Computed values

HSE06 hybrid DFT gives Ta5C4N in R-3m, #166 a formation energy of -0.79 eV per atom.
r2SCAN+D3(BJ) gives ZrTiS4 in P2/m, #10 (+3% biaxial strain in the (100) plane) a volume of 21.8 Å³ per atom.
GGA-PBEsol gives Ca3HfMn2O9 in P-3m1, #164 a calculated smallest direct gap of 1.764 eV.
r2SCAN+rVV10 predicts that Co2Ni2CuAl5 in P2/m, #10 has a calculated band gap of 0.00 eV.
r2SCAN meta-GGA gives Mn3Co4Ge in Cmcm, #63 a formation energy of -0.23 eV per atom.
HSE06 hybrid DFT predicts that Na2Ge2Se5 in P21/c has a calculated band gap of 2.77 eV.
GGA-PBEsol gives 3R-copper indium oxide (-1% uniaxial strain along [1-100]) (remark: doubtful) a static dielectric constant of 8.7.
GGA-PBEsol predicts that 3R-YCuO2 has an electron effective mass of 0.65 electron masses.